Calculated properties

When a substitutional sodium impurity at the calcium site (Na_Ca) in rock-salt CaO (Fm-3m, cubic) is calculated with r²SCAN with HSE06 band edges (remark: further charges may be stable), the ZPL (e⁻ capture at q = 0) is 4.50 eV, the lattice relaxation energy for electron capture by the 0 charge state is 0.85 eV, the mean energy of the phonons coupled to electron capture by a center of charge 0 is 51 meV, the Huang–Rhys factor S (lower bound, electron capture, q = 0) is 16.7, the classical activation energy for non-radiative electron capture by a centre of charge 0 is 3.91 eV and the PL peak position for radiative electron capture by the 0 charge state is 3.65 eV.
When Se vacancy in BaAgScTe2Se (Cmcm) is calculated with r²SCAN+rVV10 with HSE06 band edges (remark: further charges may be stable; By its imaginary polar vibration the perfect crystal would distort at 0 K, and these numbers are for the undistorted form), the ZPL (e⁻ capture at q = +1) is 0.98 eV, the lattice relaxation energy for electron capture by the +1 charge state is 0.37 eV, the mean energy of the phonons coupled to electron capture by a center of charge +1 is 17 meV, the Huang–Rhys factor S (lower bound, electron capture, q = +1) is 21.5, the classical activation energy for non-radiative electron capture by a centre of charge +1 is 0.25 eV and the PL peak position for radiative electron capture by the +1 charge state is 0.61 eV.
We ran r²SCAN+rVV10 with HSE06 band edges on a substitutional magnesium impurity at the aluminum site (Mg_Al) in defect chalcopyrite CdAl2Te4 (2c (0, 0.5, 0.25)) (remark: further charges may be stable) and found that its ZPL (e⁻ capture at q = 0) is 2.14 eV, its lattice relaxation energy for electron capture by the 0 charge state is 0.46 eV, its mean energy of the phonons coupled to electron capture by a center of charge 0 is 18 meV, its Huang–Rhys factor S (lower bound, electron capture, q = 0) is 26.1, its classical activation energy for non-radiative electron capture by a centre of charge 0 is 1.52 eV and its PL peak position for radiative electron capture by the 0 charge state is 1.68 eV.
We ran r²SCAN with HSE06 band edges on a substitutional nitrogen impurity at the oxygen site (N_O) in Hf1 O4 Ti1 (I4_1/a, tetragonal) (remark: further charges may be stable) and found that its ZPL (e⁻ capture at q = 0) is 3.25 eV, its lattice relaxation energy for electron capture by the 0 charge state is 1.47 eV, its mean energy of the phonons coupled to electron capture by a center of charge 0 is 50 meV, its classical activation energy for non-radiative electron capture by a centre of charge 0 is 0.54 eV, its PL peak position for radiative electron capture by the 0 charge state is 1.78 eV and its emission FWHM at room temperature for electron capture in charge state 0 is 0.74 eV.